niobium metal (#229), H-N interstitial pair, supercell size: 108 sites by r2SCAN meta-GGA -> distance between the hydrogen and nitrogen atoms in the most energetically favorable arrangement found 4.08 angstrom